First-principles data

C4H4MnN8O2 (P21/c) was studied in r2SCAN+rVV10, where its formation energy equals 0.04 eV per atom.

Ag2 Mg7 (P-3m1) was studied in r2SCAN, where its formation energy equals -0.08 eV per atom.

CdMnCr4S8 (F-43m) was studied in r2SCAN, where its formation energy equals -1.06 eV per atom.

Al2 Mg2 Zn15 (R-3m) was studied in r2SCAN, where its formation energy equals -0.01 eV per atom.

Within r2SCAN+U, O9 P2 Sr1 V2 (Pnma) is found to have a formation energy of -2.79 eV per atom.

Within r2SCAN+U, Al2 Ni1 O4 (Cm) is found to have a formation energy of -2.77 eV per atom. Experiment gives Al2 Ni1 O4 (Fd-3m) a formation enthalpy of -1915.9 kJ/mol (298 K).

Cr1 Mn1 O4 (Cmcm) was studied in r2SCAN+U, where its formation energy equals -1.89 eV per atom.

Ag1 Cu3 O12 Pd4 (Im-3) was studied in r2SCAN, where its formation energy equals -0.49 eV per atom.

Within r2SCAN, Ag1 Se3 Y4 (Cmmm) is found to have a formation energy of -1.57 eV per atom.

Mn2 Na3 S6 Ti1 (C2/m) was studied in r2SCAN, where its formation energy equals -1.31 eV per atom.

Within r2SCAN, Ir3 V1 W1 (P-1) is found to have a formation energy of -0.37 eV per atom.

Within r2SCAN, TiNiPdZn (I-4m2) is found to have a formation energy of -0.49 eV per atom.

Na2CaCeBr8 (P2/m) was studied in r2SCAN+rVV10, where its formation energy equals -1.87 eV per atom.

K3 La2 Pu1 S6 (C2/m) was studied in r2SCAN+rVV10, where its formation energy equals -2.12 eV per atom.

Rb2Ti(BO3)2 (R-3m) was studied in r2SCAN, where its formation energy equals -2.68 eV per atom.

Within r2SCAN, LiBiTi2O6 (R3) is found to have a formation energy of -2.64 eV per atom.